{"compound": "In2PSb", "space_group": "Cm", "method": "hybrid DFT (HSE06)", "CBM effective mass [m_e]": 0.04}